Calculated properties

DLPNO-CCSD(T)/CBS//B3LYP-D4 plus ωB97M-V/SMD solvation predicts that Si(CH3)3(OSi(OH)3) + NH2OH → Si(CH3)3(ONH2) + Si(OH)4 (in water) (undissociated molecules at 1 mol/L in pure water, no explicit solvent) (remark: checked against only a few measurements) has a free-energy change ΔG from reactants to products at 25 °C of 15.9 kJ mol⁻¹. LAK on r²SCAN geometries predicts that an O atom (bonded to 3 Ga at 1.85 to 2.06 Å) in amorphous ternary oxide containing indium and gallium in a mole ratio of 1 to 5 (defect-free, quenched sample 2) (remark: such values missed their lab check; a learned potential made the glass) has a ¹⁷O quadrupolar coupling constant C_Q of 3.05 MHz. DFT-HSE06 gives N on O's site in amorphous Ga2O3 (at an O site originally bonded to Ga at 1.81 Å, Ga at 1.87 Å, Ga at 1.92 Å) (remark: a learned potential made the glass; not checked against measurements, and a related check on crystals missed; a single hole may be bound too weakly; one site in one model) an effective two-electron correlation energy (U_eff) of -0.10 eV. DFT (LDA) predicts that wurtzite AlN with Zn on 4.17% of the cation sites and V on 2.08% of the cation sites (stress-free, one quasi-random Al45Zn2VN48 cell) (remark: not checked against measurements) has a unit-cell edge length a of 3.096 Å and a c-axis length of 4.953 Å. r²SCAN+rVV10 gives a free-standing (001) film of 5 cation layers cut from polar orthorhombic (Pca21) ZrO2 (polar axis c, bare, faces named by its polarization as cut) (remark: not checked against measurements; the film left that phase as it relaxed, and what it became depends on the search) an interlayer separation Δz between cation planes 1 and 2 (plane 1 at the positive polar surface) of 2.666 Å, an interlayer separation Δz between cation planes 2 and 3 (plane 1 at the positive polar surface) of 2.662 Å, an interlayer separation Δz between cation planes 3 and 4 (plane 1 at the positive polar surface) of 2.661 Å and an interlayer separation Δz between cation planes 4 and 5 (plane 1 at the positive polar surface) of 2.564 Å. optB88-vdW//rev-vdW-DF2 predicts that Al(N(CH3)2)2Cl adsorbed on Al/Rh-terminated RhAl(110) (remark: the same calculation in rev-vdW-DF2 missed its lab check) has an adsorption energy (negative values indicate binding) of -2.90 eV and an energy of formation from Al(s), CH4(g), NH3(g), HCl(g) and H2(g) of -1.04 eV. scalar-relativistic ωB97M-V gives an isolated system of one neutral potassium atom and one neutral iridium atom (lowest electronic state found, classical scattering by the repulsive part of the potential, by centre-of-mass energy) (remark: not checked against measurements) a transport cross section at 100 eV of 4.16 Å², a transport cross section at 300 eV of 2.65 Å², a transport cross section at 1000 eV of 1.48 Å² and a transport cross section at 3000 eV of 0.772 Å². r²SCAN with a full core hole predicts that an O atom (neighbours Ga at 1.89 Å (which has 5 O), Zn at 1.98 Å (4 O), In at 2.11 Å (6 O), Zn at 2.48 Å (6 O)) in amorphous In-Ga-Zn oxide (In:Ga:Zn = 1:3:6) (defect-free, quenched sample 4, 1 eV broadening, energy scale calibrated to ZnO's measured peak) (remark: not checked against measurements; a learned potential made the glass) has a cross section at the 1st of 3 maxima in the O K-edge NEXAFS spectrum of 1.22 Mb, an O K-edge XANES peak height (absolute cross section, 2nd of 3 peaks) of 0.97 Mb and a peak absorption cross section σ_peak at the oxygen K edge (3rd peak out of 3) of 0.54 Mb. r²SCAN+rVV10//rev-vdW-DF2 gives the reaction TiF4* + Si* → TiF3* + SiF* on Si-terminated C54-TiSi2(111) precovered with 8.8 Si per nm² (1.36 nm² cell) (remark: this method puts whole depositions too far uphill) a ΔE of reaction with adsorbates at infinite separation of -0.34 eV. scalar-relativistic Hartree-Fock predicts that an isolated pair of neutral O and Ba atoms (lowest electronic state found, classical scattering by the repulsive part of the potential, by centre-of-mass energy) (remark: not checked against measurements) has a transport cross section at 100 eV of 3.17 Å², a transport cross section at 300 eV of 1.96 Å², a transport cross section at 1000 eV of 0.944 Å² and a transport cross section at 3000 eV of 0.432 Å². HSE06-D3(BJ)//r²SCAN+rVV10 gives the reaction SiH4(g) + Cl* → H* + SiH3Cl(g) (exchange with a surface group; the two bonds swap partners) at a surface Ge atom on Ge(110)-Cl surface (1.36 nm² cell) (remark: not checked against measurements; includes the strain of a crowded layer) an adsorption energy of the reactant before it reacts (negative values mean binding) of -0.17 eV, an overall reaction energy, from separated reactants to separated products of -0.57 eV, an energy of the adsorbed products relative to the separated reactants, before desorption of -0.90 eV and a desorption energy of the gaseous product of 0.32 eV. binary-encounter-Bethe (BEB) theory on Hartree-Fock orbitals with an ωB97M-V threshold gives gaseous SnCl2(OMe2) (name: dichloro(dimethyl ether)tin) (remark: not checked against measurements) a total ionization cross section at an incident electron energy of 70 eV of 17.1 Å², a total ionization cross section at an incident electron energy of 100 eV of 16.4 Å², a total ionization cross section at an incident electron energy of 200 eV of 12.8 Å², a total ionization cross section at an incident electron energy of 500 eV of 7.38 Å² and a total ionization cross section at an incident electron energy of 1000 eV of 4.45 Å². optB88-vdW//rev-vdW-DF2 predicts that the reaction cyclo[CCHCHCHCHCH]* → CHCHCHCHCHC* on Si-terminated tetragonal MoSi2(112) (remark: the same calculation in rev-vdW-DF2 missed its lab check; the surface itself rearranges; a much lower path may exist) has an energy barrier for the surface reaction from the adsorbed initial state of 2.38 eV. PBE0-D3(BJ)//ωB97X-D3(BJ) predicts that Cl⁻ production by DEA to gas-phase TiHCl3 with TiHCl2 as the neutral fragment (remark: not checked against measurements) has a 0 K thermochemical limit for the reaction of 0.60 eV. DFT-r2SCAN gives the interstitial O2 molecule in In2O3 (amorphous) (charge 0, as a triplet O2 molecule, with O bonded to In at 2.62 Å, In at 2.64 Å, and O bonded to no metal) (remark: a learned potential made the glass) an O–O bond distance of 1.232 Å, a highest harmonic wavenumber of the defect with the host atoms frozen of 1372 1/cm and a ⟨q_Bader⟩ of those O atoms of -0.12 e. r²SCAN+rVV10 gives the reaction Si-N + HF → Si-F + H-N of one molecule with one Si-N bond in amorphous Si4O5N2 (at one 1.73 Å bond picked as typical, with the attacked Si bonded to 2 O and 2 N, and the leaving N to 3 Si at angles of 131° and 131° to the bond, with the molecule beside it, before it reacts) (remark: a learned potential made the glass) a distance between the attacked Si and the leaving N of 1.72 Å, a separation between the Si under attack and the incoming molecule's F of 3.48 Å, a distance between the F of the molecule and the transferred H of 0.96 Å and a distance between the leaving N and the transferred H of 3.63 Å. scalar-relativistic r²SCAN gives an isolated system of one neutral nitrogen atom and one neutral platinum atom (lowest electronic state found) an energy gap between the two lowest electronic configurations found at 0.35 Å of 0.54 eV, an energy gap between the two lowest electronic configurations found at 0.45 Å of 0.50 eV, an energy gap between the two lowest electronic configurations found at 0.6 Å of 0.25 eV and an energy gap between the two lowest electronic configurations found at 1.5 Å of 0.98 eV. r²SCAN on PBEsol geometries predicts that H randomly substituted for N in tetragonal W2N in I41/amd, no. 141 (3.1 per 100 lattice sites, or 9% of the N sites) has a N(EF) of 0.48 states/(eV atom). r²SCAN+rVV10 predicts that one K atom on a free-standing 1H-MoSe2 monolayer with a top-bottom Se vacancy pair at the closest possible separation (where it lands) (remark: this method missed its lab check) has a d⊥ from the sheet mid-plane of 3.36 Å. optB88-vdW//r²SCAN+rVV10 predicts that an inhibitor layer of octylphosphonic acid (bound by OctPO3H2 → PC8H18O3* + ½ H2) on bare W(110) (1.48 nm² cell) (remark: r2SCAN+rVV10 missed its lab check on layers' densities and losses; its electronic state is in doubt) has a reaction energy per additional molecule on increasing the coverage from 4.7 to 5.4 nm⁻² of -2.40 eV and a reaction energy per additional molecule on increasing the coverage from 5.4 to 6.1 nm⁻² of -0.59 eV. DFT-r2SCAN gives an O atom (bonded to 2 In and 1 Ga; 2.33 Å from the defect) at an O vacancy holding two H (charge +2; as one H on metal and a hydroxyl; the missing O was bonded to 3 In and 1 Zn; nearest metals In at 1.8 Å, Zn at 2.0 Å, In at 2.4 Å, In at 2.6 Å and Ga at 3.5 Å) in amorphous form of InGaZnO4 (remark: such values missed their lab check; a learned potential made the glass; includes a lasting rearrangement of the glass) a ¹⁷O quadrupolar coupling constant C_Q of 6.52 MHz and an asymmetry parameter of the nuclear quadrupole interaction of 0.23. DFT-r2SCAN predicts that amorphous gallium zinc oxide (1:5 Ga:Zn) with one O replaced by F (charge +1, as a fluoride ion, with F bonded to Ga at 1.88 Å, Zn at 2.03 Å, Zn at 2.35 Å) (remark: a learned potential made the glass) has a highest harmonic wavenumber of the defect with the host atoms frozen of 464 1/cm and a q_Bader of that F of -0.80 e. r²SCAN + a Boltzmann size-effect model gives tr6-CaSi2 ((11-20) top surface, current in that plane and perpendicular to [1-100], single crystal with fully diffuse surfaces) (remark: not checked against measurements; its bulk resistivity comes from a calculation that missed its lab check) a square-wire resistivity at 295 K and 5 nm linewidth of 83.9 μΩ cm, a square-wire resistivity at 295 K and 10 nm linewidth of 57.6 μΩ cm and a square-wire resistivity at 295 K and 20 nm linewidth of 43.1 μΩ cm. B3LYP-D4/C-PCM predicts that the third transition state in the aqueous cleavage of the Si-Si bond of SiH2(SiH3)-SiH3 (a cluster model of silicon) by water (helped by NH3) (3 further explicit waters, etchant at 1 mol/L, associative path; at this point: H transfer) has a Si–Si(leaving group) distance of 4.166 Å and a magnitude of the unstable-mode frequency of 722 1/cm. transition-state theory on ωB97M-V//r²SCAN+rVV10 gives the reaction SiH3CH3(g) → SiH3* + CH3* (dissociative adsorption; SiH3 goes to the Ge atom and CH3 to the Si atom) at the two atoms of one dimer (bare Si and bare Ge) on otherwise H-covered Si(001)-2×1 (2.36 nm² cell) (remark: r2SCAN+rVV10 missed its lab check on barriers) a log10 r (r in s⁻¹ per free site), from the gas phase at 1 Torr and 400 °C of -5.2, a log10 r (r in s⁻¹ per free site), from the gas phase at 1 Torr and 600 °C of -3.6, a log10 r (r in s⁻¹ per free site), from the gas phase at 1 Torr and 800 °C of -2.6, a log10 r (r in s⁻¹ per free site), from the gas phase at 1 Torr and 1000 °C of -1.8, a log10 k_ads→TS (k in s⁻¹) at 400 °C of 1.2 and a log10 k_ads→TS (k in s⁻¹) at 600 °C of 3.7. DFT-HSE06 predicts that a Hg atom occupying a Si lattice site in beta-Si3N4 (net spin 1 μB at charge -1 and 0 μB at charge -2) (remark: such values missed their lab check) has a PL band width W(0 K) for electron capture by the -1 state of 0.52 eV and a PL FWHM (0 K, hole capture, initial charge -2) of 0.49 eV. DFT (LDA) gives Pca2₁ HfO2 with Y on 6.25% and Nb on 6.25% of the cation sites ((001) film at +2% biaxial strain, one quasi-random Hf28Y2Nb2O64 cell, single domain, axis 1 the long one and 3 along the polarization as counted from fluorite) (remark: not checked against measurements) a clamped-film piezoelectric coefficient d33,f along the film normal of -6.01 pm/V. PBE0-D3(BJ)/SMD//B3LYP-D4 with 12 explicit outer waters gives the aqueous equilibrium [Au(H2O)2]⁺ + C2O4²⁻ ⇌ [Au(C2O4)(H2O)]⁻ + H2O (ligand, in any protonation state: oxalate) (remark: the same calculation in ωB97M-V/SMD missed its lab check; the method's mean absolute error on like measurements is 2.2 log units) a log10 of the stability constant at 25 °C of 4.2. HSE06 on r²SCAN geometries gives an O atom (bonded to 3 Ga and 1 Zn; 2.75 Å from the defect) at an O vacancy (charge 0; the missing O was bonded to 2 Ga and 2 Zn; nearest metals Ga at 1.5 Å, Ga at 1.7 Å, Zn at 2.5 Å, Zn at 2.6 Å and Ga at 3.3 Å) in amorphous Ga-Zn oxide (Ga:Zn = 5:1) (remark: such values missed their lab check; a learned potential made the glass; the sign means little, as η is near 1) a ¹⁷O quadrupolar coupling constant C_Q of -2.51 MHz. B3LYP-D4/C-PCM with no outer waters predicts that aqueous [Cu(C10H12N2O8)(H2O)]³⁻ (distorted trigonal bipyramidal, singlet, ligand bound by 2 amine N and 2 carboxyl O; ligand, in any protonation state: ethylenediaminetetraacetate) has a Cu–O(carboxy) bond length, shortest of 2.155 Å, a longest Cu–O(carboxyl) bond length of 2.370 Å, a shortest bond length from Cu to the ligand's amine N of 2.219 Å, a longest bond length from Cu to the ligand's amine N of 2.333 Å and a Cu–O(H2O) bond length of 2.157 Å. DFT-r2SCAN predicts that a Ga atom (bonded to 4 O; 3.25 Å from the defect) at interstitial H (charge -1; as H on metal; nearest metals Ga at 1.8 Å, In at 2.0 Å, Ga at 2.8 Å, Ga at 3.0 Å and Ga at 3.2 Å) in amorphous indium gallium zinc oxide with an atomic ratio of In:Ga:Zn = 2:3:1 (remark: not checked against measurements; a learned potential made the glass; usually not the lowest form at this charge; without the cell's charged background, about 0.2 eV higher per unit of positive charge; with the core hole its sign may differ) has a Ga 1s binding energy shift without final-state effects, relative to the Ga average in the defect-free film of -0.30 eV and an initial-state ΔBE(Ga 1s) vs. the same atom without the defect of -0.06 eV. optB88-vdW//rev-vdW-DF2 predicts that CH3CH* → CH2CH* + H* on the Ni/Si-terminated NiSi(010) surface (lattice parameters b < a < c) (remark: the same calculation in rev-vdW-DF2 missed its lab check; the barrier may be too low, as DFT didn't follow the whole path) has an energy barrier for the surface reaction from the adsorbed initial state of 1.20 eV.